Calculated properties

According to ωB97M-V//ωB97X-D3(BJ), the gas-phase dissociation AlH(NEtMe) → AlH + NEtMe (remark: not checked against measurements) has a bond dissociation energy at 0 K of 2.26 eV.

At the ωB97M-V//ωB97X-D3(BJ) level, the gas-phase dissociation InEt2(hmds) → InEt(hmds) + C2H5 (hmds: bis(trimethylsilyl)amido) (remark: not checked against measurements) shows a bond dissociation energy at 0 K of 2.51 eV.

At the B2GP-PLYP-D3(BJ)//ωB97X-D3(BJ) level, cleavage of the Pd(OH)–OH bond in gas-phase Pd(OH)2 (remark: not checked against measurements) shows a bond dissociation energy at 0 K of 2.43 eV.

At the ωB97M-V//ωB97X-D3(BJ) level, cleavage of the CF2Cl–CF3 bond in gas-phase C2F5Cl (parent molecule: chloropentafluoroethane) (remark: not checked against measurements) shows a bond dissociation energy at 0 K of 4.03 eV.

According to ωB97M-V//ωB97X-D3(BJ), the gas-phase dissociation WO(NH2) → WO + NH2 (remark: not checked against measurements; a ground state's spin is unsure) has a bond dissociation energy at 0 K of 3.84 eV.

According to B2GP-PLYP-D3(BJ)//ωB97X-D3(BJ), the gas-phase dissociation SiFBr2 → SiBr2 + F (remark: not checked against measurements) has a bond dissociation energy at 0 K of 4.64 eV.

At the B2GP-PLYP-D3(BJ)//ωB97X-D3(BJ) level, the gas-phase dissociation EtCpH → C5H5 (SMILES [C]1=CC=CC1) + C2H5 (parent molecule: 1-ethylcyclopentadiene) (remark: not checked against measurements) shows a bond dissociation energy at 0 K of 4.52 eV.

According to PBE0-D3(BJ)//ωB97X-D3(BJ), cleavage of the LaCl3–H2O bond in gas-phase LaCl3(OH2) (remark: not checked against measurements) has a bond dissociation energy at 0 K of 0.97 eV.

According to PBE0-D3(BJ)//ωB97X-D3(BJ), the gas-phase dissociation SnMe3I → SnMe2I + CH3 (remark: not checked against measurements) has a bond dissociation energy at 0 K of 2.80 eV.

According to PBE0-D3(BJ)//ωB97X-D3(BJ), the gas-phase dissociation NH2Br → NH2 + Br (remark: not checked against measurements) has a bond dissociation energy at 0 K of 2.13 eV.

According to CCSD(T)//ωB97X-D3(BJ), the gas-phase dissociation TeCl(SMe) → TeCl + SMe (remark: not checked against measurements) has a bond dissociation energy at 0 K of 2.19 eV.

According to PBE0-D3(BJ)//ωB97X-D3(BJ), the gas-phase dissociation MoCl3(OEt) → MoCl3 + OEt (remark: not checked against measurements; a structure keeps a stray imaginary mode) has a bond dissociation energy at 0 K of 3.19 eV.

At the ωB97M-V//ωB97X-D3(BJ) level, cleavage of the Sn(NH2)3–NH2 bond in gas-phase Sn(NH2)4 (remark: not checked against measurements) shows a bond dissociation energy at 0 K of 3.14 eV.

At the B2GP-PLYP-D3(BJ)//ωB97X-D3(BJ) level, the gas-phase dissociation MoClBr4 → MoClBr3 + Br (remark: not checked against measurements) shows a bond dissociation energy at 0 K of 1.53 eV.

At the ωB97M-V//ωB97X-D3(BJ) level, the gas-phase dissociation GeMe3(OH) → GeMe2(OH) + CH3 (remark: not checked against measurements) shows a bond dissociation energy at 0 K of 3.40 eV.

At the ωB97M-V//ωB97X-D3(BJ) level, the gas-phase dissociation TeH(OMe) → Te(OMe) + H (remark: not checked against measurements) shows a bond dissociation energy at 0 K of 2.59 eV.

According to B2GP-PLYP-D3(BJ)//ωB97X-D3(BJ), cleavage of the CuF–OH bond in gas-phase CuF(OH) (remark: not checked against measurements; the double hybrid and the other functionals disagree) has a bond dissociation energy at 0 K of 2.20 eV.

According to CCSD(T)//ωB97X-D3(BJ), the gas-phase dissociation AsCl2Br → AsClBr + Cl (remark: not checked against measurements) has a bond dissociation energy at 0 K of 3.08 eV.

At the ωB97M-V//ωB97X-D3(BJ) level, the reaction InCl3(AsH3)(g) → InCl2(AsH3)(g) + Cl(g) (remark: not checked against measurements) shows a bond dissociation energy at 0 K of 3.91 eV.

According to r²SCAN-D4//ωB97X-D3(BJ), the gas-phase dissociation CHF2O → CHF2 + O (parent molecule: difluoromethoxy radical) (remark: not checked against measurements) has a bond dissociation energy at 0 K of 4.31 eV.

At the r²SCAN-D4//ωB97X-D3(BJ) level, the reaction FeOCl2(g) → FeOCl(g) + Cl(g) (remark: not checked against measurements; the double hybrid and the other functionals disagree; a ground state's spin is unsure) shows a bond dissociation energy at 0 K of 2.90 eV.

At the CCSD(T)//ωB97X-D3(BJ) level, the reaction GeHF2Cl(g) → GeF2Cl(g) + H(g) (remark: not checked against measurements) shows a bond dissociation energy at 0 K of 3.60 eV.

According to PBE0-D3(BJ)//ωB97X-D3(BJ), the gas-phase dissociation InCl2(StBu) → InCl2 + StBu (remark: not checked against measurements) has a bond dissociation energy at 0 K of 2.84 eV.

At the B2GP-PLYP-D3(BJ)//ωB97X-D3(BJ) level, the Zn–H bond in gas-phase ZnH (remark: not checked against measurements) shows a bond dissociation energy at 0 K of 0.82 eV.

According to PBE0-D3(BJ)//ωB97X-D3(BJ), the gas-phase dissociation TiCl3(OMe) → TiCl3 + OCH3 (remark: not checked against measurements) has a bond dissociation energy at 0 K of 3.88 eV.

According to CCSD(T)//ωB97X-D3(BJ), the Bi–H bond in gas-phase BiH (remark: not checked against measurements) has a bond dissociation energy at 0 K of 2.11 eV.

According to CCSD(T)//ωB97X-D3(BJ), the gas-phase dissociation SiHMe(OEt)2 → SiMe(OEt)2 + H (remark: not checked against measurements) has a bond dissociation energy at 0 K of 4.08 eV.

According to ωB97M-V//ωB97X-D3(BJ), the gas-phase dissociation SiHEt3 → SiHEt2 + C2H5 (remark: not checked against measurements) has a bond dissociation energy at 0 K of 3.77 eV.

At the r²SCAN-D4//ωB97X-D3(BJ) level, the reaction SiH2ClBr(g) → SiHClBr(g) + H(g) (remark: not checked against measurements) shows a bond dissociation energy at 0 K of 3.63 eV.

At the ωB97M-V//ωB97X-D3(BJ) level, the gas-phase dissociation Rh(C5Me5) → Rh + C5Me5 (remark: not checked against measurements; a ground state's spin is unsure; an atom's spin-orbit lowering may be too small) shows a bond dissociation energy at 0 K of 3.06 eV.

According to B2GP-PLYP-D3(BJ)//ωB97X-D3(BJ), the reaction IrI(CO)3(g) → Ir(CO)3(g) + I(g) (remark: not checked against measurements) has a bond dissociation energy at 0 K of 3.09 eV.

At the PBE0-D3(BJ)//ωB97X-D3(BJ) level, the gas-phase dissociation PtHMe3 → PtHMe2 + CH3 (remark: not checked against measurements) shows a bond dissociation energy at 0 K of 1.77 eV.